Simulation summary

At the LDA level, ScAl5B2N8 (space group P3m1) shows a calculated direct band gap of 2.187 eV.